Crystal & Case & Theory & Remark & Activation barrier from the separately adsorbed reactants [eV] \\
\hline
cyclo[CH(O)CH₂CH₂CHCHCH]_ad + O_ad → cyclo[CCHCH(O)CH₂CH₂CH]_ad + OH_ad on the (0001) surface of Ru & - & r²SCAN+rVV10//rev-vdW-DF2 & the same calculation in rev-vdW-DF2 missed its lab check & 1.77 \\
the reaction MoO2(acac)2* + O* → MoO2(CH3C(O)CHC(CH2)O)(acac)* + OH* on Mo(111) & acac: acetylacetonate & r²SCAN+rVV10//rev-vdW-DF2 & the same calculation in rev-vdW-DF2 missed its lab check & 0.70 \\